Calculated properties

r2SCAN predicts that CdN₆ (No. 5) (+1.2% uniaxial strain along [100]) has a strain-induced change in total energy of 0.171 meV/atom and a tension-positive uniaxial stress of 0.366 GPa.
r2SCAN predicts that CaMgSe2 (P4/mmm) (-1.5% biaxial strain in the (100) plane, other dimensions held) has a strain-induced change in total energy of 4.978 meV/atom and a mean in-plane stress σ_∥ (positive = tensile) of -2.263 GPa.
PBEsol predicts that Cl₃GeNa (No. 161) (+2.25% biaxial strain in the (0001) plane, other dimensions held) has a strain-induced change in total energy of 1.790 meV/atom and a mean in-plane stress σ_∥ (positive = tensile) of 0.439 GPa.
PBEsol predicts that SiSn (No. 187) (-0.8% biaxial strain in the (0001) plane) has a strain-induced change in total energy of 1.703 meV/atom and a mean in-plane stress σ_∥ (positive = tensile) of -1.221 GPa.
MACE-MPA-0 (machine-learned potential) gives dicopper tin trisulfide (No. 44) (-2% biaxial strain in the (001) plane) a strain-induced change in total energy of 3.249 meV/atom and a mean in-plane stress σ_∥ (positive = tensile) of -1.300 GPa.
LDA gives Ba₅SSe₄ (No. 71) (+2.4% uniaxial strain along [010], other dimensions held) a strain-induced change in total energy of 6.310 meV/atom and a tension-positive uniaxial stress of 2.393 GPa.
PBEsol predicts that marcasite-type ruthenium diarsenide (No. 58) (+1% uniaxial strain along [001]) has a strain-induced change in total energy of 1.165 meV/atom and a tension-positive uniaxial stress of 2.334 GPa.
HSE06 gives MnCo2Al (Fm-3m) (+1.6% biaxial strain in the (001) plane) (remark: doubtful) a strain-induced change in total energy of 2.209 meV/atom and a mean in-plane stress σ_∥ (positive = tensile) of 2.302 GPa.
SevenNet-l3i5 (machine-learned potential) predicts that CoGeNiSi₃ (No. 160) (-0.8% uniaxial strain along [0001]) has a strain-induced change in total energy of 0.292 meV/atom and a tension-positive uniaxial stress of -0.863 GPa.
PET-OMAD-S (machine-learned potential) predicts that CGe₄Sn₃ (No. 156) (+2% uniaxial strain along [0001], other dimensions held) has a strain-induced change in total energy of 3.748 meV/atom and a tension-positive uniaxial stress of 2.460 GPa.
rev-vdW-DF2 predicts that Pb₄S₃Se₂Sn (No. 44) (-3% biaxial strain in the (100) plane) has a strain-induced change in total energy of 16.27 meV/atom and a mean in-plane stress σ_∥ (positive = tensile) of -3.200 GPa.
LDA predicts that AlAsGaSb (No. 25) (-2.4% biaxial strain in the (001) plane) has a strain-induced change in total energy of 9.733 meV/atom and a mean in-plane stress σ_∥ (positive = tensile) of -2.610 GPa.